First-principles data

* Pd-Cu-Al compound PdCuAl2 in P4/mmm: r2SCAN main component V_zz of the EFG tensor at Pd 0.74 ×10²¹ V/m², electric field gradient asymmetry η at the palladium nucleus 0.00, magnitude of the Pd quadrupole coupling constant 11.8 MHz, highest nuclear quadrupole resonance frequency of palladium 3.55 MHz, main component V_zz of the EFG tensor at Cu 0.30 ×10²¹ V/m², electric field gradient asymmetry η at the copper nucleus 0.00
* silver copper neptunium oxide Ag2CuNpO6 in C2/m, Mössbauer signal from 237Np nuclei: r2SCAN δ(Np) relative to NpAl2 -75 mm/s
* Pd-Pt-Zn compound Pd2PtZn in P4/mmm: r2SCAN electronic density of states at the Fermi level N(E_F) 0.50 per eV per atom
* cobalt palladium arsenide CoPd5As in P4/mmm: r2SCAN average Bader volume per Co atom 11.4 Å3, average Bader volume per Pd atom 16.3 Å3, average Bader volume per As atom 14.1 Å3
* neodymium platinum germanide NdPt2Ge2 in P4/nmm: r2SCAN volume per atom 19 Å^3/atom
* YMgZn4 in P6/mmm: r2SCAN interband imaginary permittivity ε″ at 0.5 eV 43, interband imaginary permittivity ε″ at 0.75 eV 50, interband imaginary permittivity ε″ at 1 eV 52, interband imaginary permittivity ε″ at 1.25 eV 27, interband imaginary permittivity ε″ at 1.5 eV 12, interband imaginary permittivity ε″ at 2 eV 10
* sodium calcium chromium chloride NaCaCrCl6 in P-31c: r2SCAN+U+rVV10 energy separation between the spin-up and spin-down valence band maxima 0.16 eV, onset of opposite-spin states above the bottom of the conduction band 1.29 eV
* SrSnGe in P3m1, 119Sn Mössbauer spectrum: r2SCAN isomer shift at Sn nuclei (CaSnO3 or SnO2 standard) 2.07 mm/s, Sn quadrupole splitting 0.95 mm/s, main component V_zz of the EFG tensor at Sn -11.4 ×10²¹ V/m², electric field gradient asymmetry η at the tin nucleus 0.00
* Zn2GaAsO6 in C2/c: r2SCAN E_form -1.7 eV per atom
* Zr-Rh-Ag compound Zr8Rh3Ag in P4/mmm: r2SCAN NN Zr–Rh separation 2.85 Å, NN Zr–Ag separation 3.02 Å
* palladium germanide Pd3Ge in I4/mcm: r2SCAN Pd 4d contribution to N(E_F) in states per eV per Pd atom 0.12, Ge 4s contribution to N(E_F) in states per eV per Ge atom 0.052, Ge 4p contribution to N(E_F) in states per eV per Ge atom 0.096
* YScCSe in P63mc: r2SCAN elastic modulus c11 205 GPa, elastic modulus c12 70.3 GPa, elastic modulus c13 55.8 GPa, elastic modulus c33 235 GPa, elastic modulus c44 78.4 GPa